[r2SCAN] InSnBi7 (space group R-3m): energy of formation = 0.04 eV/atom
[r²SCAN+U] CuVF7 (space group P-1): volume = 12.6 Å³/atom